Simulation summary

Crystal, Symmetry, Functional, Remark, Calculated band gap [eV]
Ce2Fe2O5S2, "I4/mmm, no. 139", r2SCAN, -, 0.65
CeRuIn2, "Cmcm, no. 63", r2SCAN, -, 0.00
Cs2NpO4, I4/mmm, r2SCAN+U, -, 2.08
SrBiO(BO3), "P21/c, no. 14", HSE06, -, 4.65
PdAlO2, "P63/mmc, no. 194", HSE06, -, 0.00
RbTl2ErBr6, "R3, no. 146", HSE06, 4f levels left out, 4.83
PdVTe4, "Cm, no. 8", HSE06, -, 0.00
Rb5AuO2Te, "P4/mmm, no. 123", HSE06, -, 2.33